Simulation summary

compound & symmetry & system & functional & avg. NN distance r$_{NN}$ [Å] & height difference Δz between the highest and lowest atoms [Å] & average interlayer distance d [Å] \\
\hline
Pd$_2$Se$_3$ & Cmcm & nanosheet, number of layers: 2 & HSE06+D3 & 2.413 & 10.24 & 6.436 \\
HfS$_2$ (hafnium disulphide) & R$\bar{3}$m & nanosheet, number of layers: 2 & HSE06+D3 & 2.534 & 9.073 & 6.204 \\